tetragonal Ir₃Ga₂Al (P4/mmm) was studied in r2SCAN meta-GGA, where its formation energy equals -0.63 eV/atom.

cubic Rh₂NiAl (Fm3̄m) was studied in PET-OMat-S (machine-learned potential), where its formation energy equals -0.51 eV/atom.

Within r2SCAN+SOC, tetragonal Pt₄Pd₅Ge₄ (I4/m) (remark: doubtful: it includes the strain energy of another functional's geometry) is found to have a formation energy of -0.40 eV/atom.

tetragonal La₄PSeS₂ (I4̄m2) was studied in DFT-LDA (remark: doubtful: it includes the strain energy of another functional's geometry), where its formation energy equals -2.08 eV/atom.

Within r2SCAN meta-GGA, Fe3RhCo2 (P4/mmm) (remark: doubtful: it includes the strain energy of another functional's geometry) is found to have a formation energy of -0.21 eV/atom.

Within HSE06 hybrid DFT, UCo (I213) (remark: doubtful: it includes the strain energy of another functional's geometry) is found to have a formation energy of 0.01 eV/atom.

Within SevenNet-0 (machine-learned potential), tetragonal PtTe (P4₂/mmc) is found to have a formation energy of -0.21 eV/atom.

tetragonal SrMgGaGe₂ (I4̄m2) was studied in r2SCAN meta-GGA (remark: doubtful: it includes the strain energy of another functional's geometry), where its formation energy equals -0.44 eV/atom.